Q: What does r²SCAN give for Ti3N (R-3c)?
A: The E_surf for the lowest-energy termination of the most easily formed face in the N-rich limit is 2.20 J/m^2 and the electron work function for the energetically most favorable surface orientation and termination in the nitrogen-rich limit is 3.59 eV.

Task: estimate the r²SCAN result for Ti3InN2 (P63/mmc).
Answer: E_surf for the lowest-energy termination of the most easily formed face in the N-rich limit 1.58 J/m^2 and electron work function for the energetically most favorable surface orientation and termination in the nitrogen-rich limit 3.56 eV

Task: estimate the r²SCAN result for TiZr3N4 (R-3m).
Answer: E_surf for the lowest-energy termination of the most easily formed face in the N-rich limit 1.45 J/m^2

Q: What does r²SCAN give for Hf3ZnN (Cmcm)?
A: The E_surf for the lowest-energy termination of the most easily formed face in the N-rich limit is 1.95 J/m^2 and the electron work function for the energetically most favorable surface orientation and termination in the nitrogen-rich limit is 3.91 eV.

Task: estimate the r²SCAN result for YTa2N4 (Cmcm).
Answer: E_surf for the lowest-energy termination of the most easily formed face in the N-rich limit 1.44 J/m^2

Task: estimate the r²SCAN result for Zr6N5 (C2/m).
Answer: E_surf for the lowest-energy termination of the most easily formed face in the N-rich limit 1.56 J/m^2

Q: What does r²SCAN give for Y2Zr2N3 (C2/m)?
A: The E_surf for the lowest-energy termination of the most easily formed face in the N-rich limit is 1.30 J/m^2 and the electron work function for the energetically most favorable surface orientation and termination in the nitrogen-rich limit is 2.94 eV.

Task: estimate the PBEsol result for Ti3GeN2 (P63/mmc) (rich: N).
Answer: E_surf for the lowest-energy termination of the most easily formed face in the N-rich limit 1.71 J/m^2 and electron work function for the energetically most favorable surface orientation and termination in the nitrogen-rich limit 3.40 eV